With r²SCAN, we obtain for RbYSe2 [P63/mmc, hexagonal] (ISPIN = 1) a calculated band gap Eg of 2.42 eV.

Calculations on Be4HfN4 [P2/c] with HSE yield a calculated band gap Eg of 3.34 eV.

With r²SCAN, we obtain for Na5WSbS8 [P-4, tetragonal] a calculated band gap Eg of 2.15 eV.

With HSE, we obtain for Ba3Al3As5 [R-3c] a calculated band gap Eg of 1.95 eV.

Calculations on NaF [P63/mmc, hexagonal] with DD-r2SCANH yield a calculated band gap Eg of 13.15 eV. Measurements on NaF (NaCl structure, Fm-3m) find a band gap of 11.6 eV.

With r²SCAN, we obtain for MgBe3SiN4 [P21/m, monoclinic] a calculated band gap Eg of 3.59 eV.

With HSE, we obtain for In4S3 [Pnnm, orthorhombic] a calculated band gap Eg of 1.13 eV.

With r²SCAN, we obtain for Na2IrN [P3121] a calculated band gap Eg of 0.14 eV.